First-principles data

Within r²SCAN, CuZn2InO4 (P-3m1) is found to have a formation enthalpy of -1.49 eV/atom.